formula & symmetry & functional & result \\
\hline
La$_{4}$CoSnSb & Cmcm & r²SCAN & Fermi-level DOS projected onto La 5d orbitals (per eV per La atom) 0.55; Fermi-level DOS projected onto La 4f orbitals (per eV per La atom) 0.076; Fermi-level DOS projected onto Co 3d orbitals (per eV per Co atom) 0.24; Fermi-level DOS projected onto Sn 5s orbitals (per eV per Sn atom) 0.006; Fermi-level DOS projected onto Sn 5p orbitals (per eV per Sn atom) 0.14; Fermi-level DOS projected onto Sb 5s orbitals (per eV per Sb atom) 0.005 \\
monoclinic indium digermanate & - & r²SCAN & average atomic basin volume of indium from Bader analysis 12.4 Å³; average atomic basin volume of germanium from Bader analysis 7.3 Å³; average atomic basin volume of oxygen from Bader analysis 14.8 Å³ \\
CsTeS2 & P2/c & r2SCAN+rVV10 & closest Te–S contact distance 2.33 angstrom; closest Cs–S contact distance 3.49 angstrom \\
Y$_{2}$NS & R$\bar{3}$m & r²SCAN & average Bader charge of Y 1.81 e; average Bader charge of N -2.07 e; average Bader charge of S -1.55 e \\
KNa7Pb2O7 & P21/c & r²SCAN & cell volume per atom 16.2 Å³/atom \\
Cs$_{2}$HgMnBr$_{6}$ & Fm$\bar{3}$m & r2SCAN+U+rVV10 & energy separation to the next valence band of the same spin 0.65 eV \\
ZrMnCu$_{4}$ & F$\bar{4}$3m & r2SCAN + spin-orbit coupling & local orbital moment on Zr for spin quantisation along the a axis -0.006 μ_B; local orbital moment on Mn for spin quantisation along the a axis 0.002 μ_B; local orbital moment on Cu for spin quantisation along the a axis 0.004 μ_B \\
Ba$_{2}$Ga$_{3}$Ge & Fmmm & r²SCAN & EFG V$_{zz}$ (Ge) -4.81 ×10²¹ V/m²; (V$_{xx}$ − V$_{yy}$)/V$_{zz}$ at the Ge site 0.25; Ge quadrupolar coupling constant C$_{Q}$ (absolute value) 22.8 MHz; highest ν$_{NQR}$(Ge) 3.78 MHz \\
Mg$_{2}$AgZnGa & P2$_{1}$/m & r²SCAN & ε″ (interband, 3 eV) 12; ε″ (interband, 5 eV) 2.1 \\
Sr$_{2}$MgSnS$_{5}$ & Cmc2$_{1}$ & r2SCAN shifted to the HSE06 gap & calculated excess of the optical onset over the energy gap 0.20 eV; direct absorption edge (α = 10 μm⁻¹) 3.29 eV; direct-transition absorption coefficient α(589 nm) 1.7 per μm; ideal PCE at 0.5 μm absorber thickness (direct transitions only) 23.4 % \\
NiPt$_{5}$P & P4/mmm & r²SCAN & cell volume per atom 14.8 Å³/atom \\
AgZn2AlTe4 & I-42m & r2SCAN + spin-orbit coupling & r2SCAN+SOC band gap 1.43 eV \\
ZnAs & P-1 & r²SCAN & ΔH$_{f}$ -0.18 eV atom⁻¹ \\
Y$_{4}$Ni$_{3}$Bi$_{8}$ & P$\bar{4}$m2 & r2SCAN+rVV10 & average atomic basin volume of yttrium from Bader analysis 16.9 Å³; average atomic basin volume of nickel from Bader analysis 15.8 Å³; average atomic basin volume of bismuth from Bader analysis 32.6 Å³ \\
Zn2MnF6 & R3 & r2SCAN+U & EFG V$_{zz}$ (Mn) 1.97 ×10²¹ V/m²; (V$_{xx}$ − V$_{yy}$)/V$_{zz}$ at the Mn site 0.00; Mn quadrupolar coupling constant C$_{Q}$ (absolute value) 15.7 MHz; highest ν$_{NQR}$(Mn) 4.72 MHz \\
Li$_{2}$SrNpCl$_{8}$ & P2/m & r2SCAN+U & site-resolved magnetic moment (Np) 2.86 μ_B \\
matlockite-type barium fluoride iodide & - & r2SCAN shifted to the HSE06 gap + spin-orbit coupling & refractive index n (λ → ∞) 1.90; high-frequency dielectric constant 3.63; refractive index at 589 nm 1.95; zero-frequency electronic birefringence Δn(0) 0.019; Δn(589 nm) 0.020; V-number 30 \\
CsAgMnCl$_{4}$ & P2$_{1}$/m & r2SCAN+U+rVV10 & average Bader charge of Cs 0.88 e; average Bader charge of Ag 0.60 e; average Bader charge of Mn 1.39 e; average Bader charge of Cl -0.72 e \\
Y$_{2}$In$_{3}$ & Fdd2 & r²SCAN & ε$_{1}$ at 633 nm -2.2; optical dielectric constant (imaginary part, 633 nm) 20 \\
C$_{17}$H$_{17}$BrO$_{3}$ & P$\bar{1}$ & r2SCAN+rVV10 & average Bader charge of C 0.17 e; average Bader charge of H 0.04 e; average Bader charge of O -1.21 e; average Bader charge of Br -0.09 e \\
YMn3(BO3)4 & R3 & r2SCAN+U & site-resolved magnetic moment (Mn) 3.39 μ_B \\
Sr12Pd6In & Im-3 & r²SCAN & N(E$_{F}$) 0.51 per eV per atom \\
Pd$_{6}$Sn$_{2}$Se & P$\bar{6}$2m & r²SCAN & cell volume per atom 16.7 Å³/atom \\
BiPtO$_{3}$ & P2$_{1}$/m & r²SCAN & elastic tensor component C$_{11}$ 197 GPa; elastic tensor component C$_{12}$ 97.5 GPa; elastic tensor component C$_{13}$ 119 GPa; elastic tensor component C$_{22}$ 286 GPa; elastic tensor component C$_{23}$ 90.7 GPa; elastic tensor component C$_{33}$ 285 GPa \\